formula & symmetry & system & method & result & expt. \\
\hline
trigonal Mg$_{3}$Sb$_{2}$ (magnesium antimonide) & P$\bar{3}$m1, No. 164 & at a pressure of 1 GPa & PBEsol & lattice constant a 4.524 Å; lattice parameter c 7.131 Å; theoretical density 4.157 g cm⁻³; mean NN distance 2.858 Å; minimum first-shell distance around Mg 2.809 Å; longest Mg bond length in the first coordination shell 3.223 Å & Mg3Sb2 (α, P-3m1) at ambient pressure: a = 4.568, c = 7.229 Å, density = 4.01 g/cm³ (calculated from X-ray cell) \\
trigonal ordered In$_{0.5}$Al$_{0.5}$N & P3m1, No. 156 & -1.6% equibiaxial strain in (0001) & PBEsol & bulk elastic modulus 176 GPa & - \\